First-principles data

We ran DFT (r2SCAN) on YInCu$_{2}$Sn$_{2}$S$_{6}$ (C2, No. 5) and found that its enthalpy of formation is -0.84 eV/atom.
When Mg$_{3}$ZnCd$_{2}$S$_{4}$Se$_{2}$ (P1, No. 1) is calculated with hybrid DFT (HSE06), the enthalpy of formation is -1.16 eV/atom.
We ran SevenNet-0 (machine-learned potential) on CrMoAg$_{6}$S$_{8}$ (Amm2, No. 38) and found that its enthalpy of formation is -0.25 eV/atom.
When RhCoZnSn (F$\bar{4}$3m, No. 216) is calculated with DFT (r2SCAN) (remark: doubtful: it includes the strain energy of another functional's geometry), the enthalpy of formation is -0.19 eV/atom.
When Sc$_{2}$AlInN$_{4}$ (Pm, No. 6) is calculated with DFT-PBEsol, the enthalpy of formation is -1.21 eV/atom.
When La$_{2}$Pd$_{2}$AlGa$_{3}$Ge$_{2}$ (C2, No. 5) is calculated with mBEEF (remark: doubtful: it includes the strain energy of another functional's geometry), the enthalpy of formation is -0.80 eV/atom.
When La2Cu3Si (P63/mmc) is calculated with DFT (r2SCAN), the enthalpy of formation is -0.33 eV/atom.
We ran HSE06+D3(BJ) on Hf2SeSTe2 (C2/m, monoclinic) (remark: doubtful: it includes the strain energy of another functional's geometry) and found that its enthalpy of formation is -1.30 eV/atom.
We ran DFT-PBEsol on La5NO2Se4 (C2/m) and found that its enthalpy of formation is -2.46 eV/atom.
When Sr$_{2}$Cu$_{2}$Zn (Immm, No. 71) is calculated with PET-OMat-S (machine-learned potential), the enthalpy of formation is -0.12 eV/atom.
When SrCaIr$_{3}$Rh (R3m, No. 160) is calculated with DFT (r2SCAN), the enthalpy of formation is -0.41 eV/atom.
We ran hybrid DFT (HSE06) on MgY2Te4 (C2/m) and found that its enthalpy of formation is -1.49 eV/atom.
We ran MACE-MPA-0 (machine-learned potential) on Ag$_{2}$HgGeSe$_{3}$Te (Cm, No. 8) and found that its enthalpy of formation is -0.20 eV/atom.
We ran OFR2 on Mg2PtSn (P63/mmc) (remark: doubtful: it includes the strain energy of another functional's geometry) and found that its enthalpy of formation is -0.56 eV/atom.
We ran DFT-PBEsol on Fe$_{2}$Co (I4/mmm, No. 139) and found that its enthalpy of formation is -0.02 eV/atom.
We ran optB86b-vdW on NbRhPt$_{3}$ (Cmcm, No. 63) (remark: doubtful: it includes the strain energy of another functional's geometry) and found that its enthalpy of formation is -0.56 eV/atom.
We ran DFT-PBEsol on Rh4Co (R-3m) and found that its enthalpy of formation is 0.04 eV/atom.
We ran MACE-MPA-0 (machine-learned potential) on Zn$_{2}$SnSiN$_{4}$ (Pmn2$_{1}$, No. 31) and found that its enthalpy of formation is -0.42 eV/atom.
When Mo3GeSi5 (Imm2) is calculated with DFT (r2SCAN), the enthalpy of formation is -0.40 eV/atom.
We ran r2SCAN+D3(BJ) on Ta3O7F (Cmmm) and found that its enthalpy of formation is -3.16 eV/atom.
We ran MS-B86bl on La$_{4}$PdPt$_{3}$P$_{2}$As$_{2}$O$_{4}$ (Fmm2, No. 42) (remark: doubtful: it includes the strain energy of another functional's geometry) and found that its enthalpy of formation is -1.91 eV/atom.
When BiSbSe$_{3}$ (Pmn2$_{1}$, No. 31) is calculated with r2SCAN+D4 (remark: doubtful: it includes the strain energy of another functional's geometry), the enthalpy of formation is -0.35 eV/atom.
When HgZn$_{4}$S$_{3}$Te$_{2}$ (R3m, No. 160) is calculated with DFT-PBEsol, the enthalpy of formation is -0.46 eV/atom.
We ran DFT-PBEsol on Cd$_{3}$Zn$_{2}$Te$_{3}$Se$_{2}$ (Cm, No. 8) and found that its enthalpy of formation is -0.45 eV/atom.